tetragonal CrNb9O7 [P4/mmm] was studied in r2SCANh, where its theoretical density equals 7.57 g/cc and its ΔE vs. competing phases equals 43 meV per atom.
Within r2SCAN+rVV10, tetragonal AgMgZnInTe4 [I-4] is found to have a volume per atom of 32.0 Å3/atom.
Within PET-MAD, harmonic, on a structure that the potential relaxed and DFT didn't, Au3SbSe4 [P-1] is found to have a lowest Γ-point optical phonon frequency from a machine-learned potential (negative if imaginary) of 23 cm⁻¹, a highest Γ-point phonon frequency without LO-TO splitting (machine-learning potential) of 215 cm⁻¹, a minimum phonon frequency over cell-doubling q-points with a machine-learned interatomic potential (negative values denote imaginary frequencies) of 10 cm⁻¹, a MLIP minimum phonon frequency ω_min (negative if imaginary, otherwise 0) of 0 cm⁻¹, a maximum phonon frequency (machine-learning potential) of 221 cm⁻¹ and an average vibrational frequency calculated with a machine-learned force field of 120 cm⁻¹.
Within r2SCAN+U, rhombohedral CrVO3 [R-3] is found to have a theoretical density of 5.05 g/cc and a ΔE vs. competing phases of 0 meV per atom.
Within PBEsol against the same mixture relaxed again, Fe2TaSi [Fm-3m] (compare: mixture) is found to have a PBEsol decomposition energy ΔE_decomp (compound minus competing-phase mixture) of 30 meV per atom.
half-Heusler YNiBi [F-43m] was studied in r2SCAN, where its theoretical density equals 8.83 g/cc, its ΔE vs. competing phases equals -3 meV per atom and its cohesive energy per atom equals 4.44 eV per atom.
Within PBEsol+DMFT at 600 K with a fixed double counting, cubic TmFeRh2 [Fm-3m] (double counting: fixed, bands: pbesol, kelvin: 600) (remark: 4f levels left out; 4f moments left out) is found to have a magnetic-ion PDOS normalized to the total DOS at the poorer DMFT gap edge (0 when the gap is absent or determined by a wide band) of 0.00 % and a site-averaged persistent magnetic moment μ_Fe in DMFT of 3.00 μB.
Within r2SCAN+rVV10, ZnSbCl7 [R3m] is found to have a formation energy from the elements of -0.99 eV per atom.
triclinic Y4B3C4 [P-1] was studied in r2SCAN+rVV10, where its theoretical density equals 4.77 g/cc, its ΔE vs. competing phases equals -10 meV per atom, its cohesive energy per atom equals 6.72 eV per atom and its DOS(E_F) equals 0.17 per eV per atom.
Within r2SCANh, CaSm2O4 [Pbam] is found to have a volume per atom of 14.5 Å3/atom.
triclinic CrMoF7 [P-1] was studied in r2SCAN+U+rVV10, where its calculated band-gap energy equals 1.88 eV.
Within HSE06, triclinic Zn7Be4Si5B2O24 [P1] is found to have a magnetization M of 0.00 Bohr magnetons per atom.
CuCrO4 [Cmcm] was studied in r2SCAN, where its highest magnetic moment on any atom equals 0.68 μB, its μ_0M_s equals 0.00 T and its energy by which FM order is favored over the best competing order equals -6 meV per magnetic atom.
monoclinic Ga4O2(C3N6)(CN2) [Cc] was studied in r2SCAN+rVV10, where its volume per atom equals 11.3 Å3/atom.
rhombohedral GaMo3O6 [R-3] was studied in r2SCAN, where its highest magnetic moment on any atom equals 0.48 μB, its μ_0M_s equals 0.00 T and its energy by which FM order is favored over the best competing order equals -49 meV per magnetic atom.
Within r2SCAN+U, rhombohedral Ba3VO4(PO4) [R3m] is found to have a theoretical density of 5.18 g/cc and a ΔE vs. competing phases of 6 meV per atom.
AgMg2NiFe2O4(BO3)2 [Pbam] was studied in r2SCAN+U, where its theoretical density equals 4.73 g/cc and its ΔE vs. competing phases equals 43 meV per atom.
Within PET-OMat, harmonic, on a structure that the potential relaxed and DFT didn't, trigonal Sr3AuPO2 [P3m1] is found to have a lowest Γ-point optical phonon frequency from a machine-learned potential (negative if imaginary) of 8 cm⁻¹, a highest Γ-point phonon frequency without LO-TO splitting (machine-learning potential) of 415 cm⁻¹, a minimum phonon frequency over cell-doubling q-points with a machine-learned interatomic potential (negative values denote imaginary frequencies) of 4 cm⁻¹, a MLIP minimum phonon frequency ω_min (negative if imaginary, otherwise 0) of 0 cm⁻¹, a maximum phonon frequency (machine-learning potential) of 415 cm⁻¹ and an average vibrational frequency calculated with a machine-learned force field of 180 cm⁻¹.
orthorhombic MgSb2S4 [Pbam] was studied in r2SCAN+rVV10, where its B_0 equals 19 GPa.
Within r2SCAN, hexagonal Zr2NiAs2 [P6_3/mmc] is found to have a shear modulus of 73 GPa and an elastic modulus (E) of 189 GPa.
orthorhombic chromium orthovanadate was studied in a study of an altermagnet's splitting in HSE06 (with r2SCAN+U's k-mesh correction) (remark: from a coarse k-mesh), where its HSE06-calculated average altermagnetic (AM) splitting of opposite-spin bands equals 0.025 eV.
Within HSE06, tetragonal Mn2TiO6 [P4_2/mnm] is found to have a volume per atom of 9.5 Å3/atom.
Within r2SCAN, trigonal HgGaAsTe [P3m1] is found to have a magnetization M of 0.00 Bohr magnetons per atom.
hexagonal MnNi2Bi [P6_3/mmc] was studied in r2SCAN+rVV10, where its highest magnetic moment on any atom equals 3.89 μB, its μ_0M_s equals 0.90 T, its abs(P(E_F)) equals 1 % and its energy by which FM order is favored over the best competing order equals 23 meV per magnetic atom.
hexagonal trilithium arsenide [P6_3/mmc] was studied in r2SCAN+rVV10, where its shear modulus equals 33 GPa and its elastic modulus (E) equals 77 GPa.
Within r2SCAN, monoclinic Mn3Al2Si [C2/m] is found to have a formation energy from the elements of -0.31 eV per atom.
triclinic Ag3InGeO5 [P-1] was studied in r2SCAN, where its theoretical density equals 7.21 g/cc and its ΔE vs. competing phases equals 67 meV per atom.
Within r2SCAN+U, monoclinic ferrous orthotitanate [P2/c] is found to have a highest magnetic moment on any atom of 3.40 μB, a μ_0M_s of 0.00 T and an energy by which FM order is favored over the best competing order of -13 meV per magnetic atom. As measured, Fe2TiO4 (phase not stated) has an ordered moment of 4.2 μB (for Fe, 4.2 K). As measured, Fe2TiO4 (ulvöspinel, Fd-3m) has a saturation moment per atom of 0.029 μB (in a saturating field, approximate; weak net moment of a nominal antiferromagnet).
monoclinic Sr2MgAlN3 [P2_1/c] was studied in PET-MAD, harmonic, on a structure that the potential relaxed and DFT didn't, where its lowest Γ-point optical phonon frequency from a machine-learned potential (negative if imaginary) equals 73 cm⁻¹, its highest Γ-point phonon frequency without LO-TO splitting (machine-learning potential) equals 732 cm⁻¹, its minimum phonon frequency over cell-doubling q-points with a machine-learned interatomic potential (negative values denote imaginary frequencies) equals 53 cm⁻¹, its MLIP minimum phonon frequency ω_min (negative if imaginary, otherwise 0) equals 0 cm⁻¹, its maximum phonon frequency (machine-learning potential) equals 773 cm⁻¹ and its average vibrational frequency calculated with a machine-learned force field equals 335 cm⁻¹.
cubic V6CoP [Pm-3] was studied in r2SCAN, where its highest magnetic moment on any atom equals 1.12 μB, its μ_0M_s equals 0.00 T, its abs(P(E_F)) equals 0.00 % and its energy by which FM order is favored over the best competing order equals -9 meV per magnetic atom.
Within r2SCAN, orthorhombic Mg3TaO5 [Pmma] is found to have a calculated smallest direct gap of 0.80 eV.
Within r2SCAN, monoclinic NaAgO2 [C2/m] is found to have a volume per atom of 12.9 Å3/atom.